| crystal | space group | theory | result |
|---|---|---|---|
| Ta4GaAlB2 | P-6m2 | r²SCAN | main component Vzz of the EFG tensor at Ga -13.5 ×10²¹ V/m²; asymmetry parameter η of the Ga EFG tensor 0.00; magnitude of the Ga quadrupole coupling constant 55.7 MHz; highest nuclear quadrupole resonance frequency of gallium 27.8 MHz; main component Vzz of the EFG tensor at Al -4.21 ×10²¹ V/m²; asymmetry parameter η of the Al EFG tensor 0.00 |
| C40H24N6O8Zn2 | P-1, No. 2 | r2SCAN+rVV10 | main component Vzz of the EFG tensor at Zn -5.85 ×10²¹ V/m²; asymmetry parameter η of the Zn EFG tensor 0.64; magnitude of the Zn quadrupole coupling constant 17.3 MHz; highest nuclear quadrupole resonance frequency of zinc 4.85 MHz |
| CuNb2Pd | P4/mmm, No. 123 | r²SCAN | main component Vzz of the EFG tensor at Nb -1.20 ×10²¹ V/m²; asymmetry parameter η of the Nb EFG tensor 0.89; magnitude of the Nb quadrupole coupling constant 9.32 MHz; highest nuclear quadrupole resonance frequency of niobium 1.45 MHz; main component Vzz of the EFG tensor at Pd -4.33 ×10²¹ V/m²; asymmetry parameter η of the Pd EFG tensor 0.00 |
| TeTi5 | P-62m, No. 189 | r²SCAN | main component Vzz of the EFG tensor at Te -7.68 ×10²¹ V/m²; asymmetry parameter η of the Te EFG tensor 0.00 |